Simulation summary

When La,Mo co-doped antipolar orthorhombic Pbca HfO2 with 12.5% La and 6.25% Mo on the cation sites (cell and ions relaxed to zero stress, single Hf26La4Mo2O64 SQS cell) is calculated with DFT-PBEsol (remark: not checked against measurements), the energy relative to the polar Pca21 phase is 2.7 meV per formula unit. When GeCl4 adsorbed at the bare (100) face of cubic TaN, distorted (coverage 0.65 per nm², reacted: split into GeCl2 (on Ta) and 2 × Cl (on Ta), 2 Ge-Cl bonds opened) is calculated with r2SCAN+rVV10 (remark: this method missed its lab check; the thin slab distorts; the surface is metastable, as it has a lower form; other products may be lower), the reactive adsorption energy from the gas (negative if exothermic) is -6.59 eV. We ran optB88-vdW//r2SCAN+rVV10 on the reaction SiMe2Cl2 → SiC2H6* + Cl* + Cl* (SiMe2Cl2 = dichlorodimethylsilane) on bare W(110) (1.13 nm² cell) (remark: not checked against measurements) and found that its reaction energy (from the separated reactants to the adsorbed products, with the surface annealed) is -3.02 eV. We ran HSE06 on r2SCAN+rVV10 geometries on N on the O sublattice at the 180° domain boundary on (010) in polar orthorhombic HfO2 (Pca2_1, No. 29) (with the tetragonal pattern kept and the polar layers in register, at -1% biaxial strain across the polar axis, charge -1, defect at (0.25, 0.25, 0.25) of the non-polar parent's cell, 4-fold O site, one defect per 53 Å² of wall, wall moving with oxygen staying in its cation tetrahedron) (remark: not checked against measurements; uncorrected for its images' field, which can attract the wall) and found that its barrier for the wall to step through the defect (easier direction) is 0.176 eV, its barrier for the wall to step through the defect (harder direction) is 0.416 eV, its highest overall climb for the wall to pass the defect (easier direction) is 0.423 eV and its highest overall climb for the wall to pass the defect (harder direction) is 0.428 eV. We ran r2SCAN+rVV10 on Gd-Ta co-doped m-ZrO2 (P21/c), 3.12 cat% Gd and 3.12 cat% Ta (cell and ions relaxed to zero stress, single Zr30GdTaO64 SQS cell) (remark: not checked against measurements) and found that its energy relative to the polar Pca21 phase is -30.3 meV per formula unit. We ran r2SCAN+rVV10//rev-vdW-DF2 on Mo(OH)* + H* → Mo* + H2O* on Mo5Si3 (110), Si-terminated surface (remark: this method puts whole depositions too far uphill) and found that its reaction energy (each species adsorbed separately) is 1.82 eV. We ran HISS on a Si dangling bond (backed by three Si, a model of the Pb1 centre) near the interface of SiO2 on Si(001) under 1.5% biaxial compression (Si side of interface 1, d = 1.0 Å) (remark: one site in one model; shallow levels aren't counted) and found that its stable charge with the Fermi level at the VBM of Si is 1 e and its stable charge with the Fermi level at the CBM of Si is 0.00 e. We ran RPBE on Ru [P6_3/mmc] ((10-10) equi-biaxial tensile straining with free Poisson relaxation perpendicular to the plane) (remark: not checked against measurements; in r2SCAN an instability sets in before the peak) and found that its ideal biaxial strength (first peak of the true stress) is 39.5 GPa and its engineering biaxial strain at the peak stress is 13.2 %.